formula; symmetry; functional; result
SrSnO3; Imma; r²SCAN, averaged at 300 K; avg. m_h* 1.80 m₀
K2PtCl6-type HfRb2Cl6; -; r²SCAN+rVV10, averaged at 300 K; avg. m_h* 1.99 m₀
TaGaSr2O6; #87; a calculation of effective masses (r²SCAN on HSE06's structure, without spin-orbit coupling); "avg. m_h* 1.86 m₀; electron density-of-states effective mass 3.24 m₀; lightest principal electron mass 1.09 m₀; electron effective mass in the heaviest direction 2.03 m₀; energy of the next band above the CBM at the same k-point, relative to the CBM 0.00 eV; m*_DOS,h 6.54 m₀"
MgIn2S4; P-3m1; r²SCAN+rVV10, averaged at 300 K; avg. m_h* 3.18 m₀
YNaTe2; #166; r²SCAN, averaged at 300 K; avg. m_h* 0.547 m₀
NiAs-type MgS; #194; r²SCAN+rVV10, averaged at 300 K; avg. m_h* 1.51 m₀
α-WO3; #129; r²SCAN+D4, averaged at 300 K; avg. m_h* 1.61 m₀
MoO2S; #38; r²SCAN+D4, averaged at 300 K; avg. m_h* 1.42 m₀
MgSb2O6; P42/mnm; r²SCAN, averaged at 300 K; avg. m_h* 1.63 m₀
Cu3TaTe2Se2; Cmm2; r²SCAN, averaged at 300 K; avg. m_h* 0.55 m₀
Pb2CaGeS4; #166; r²SCAN, averaged at 300 K; avg. m_h* 0.25 m₀
BiCl3; #163; r²SCAN+D4, averaged at 300 K; avg. m_h* 0.62 m₀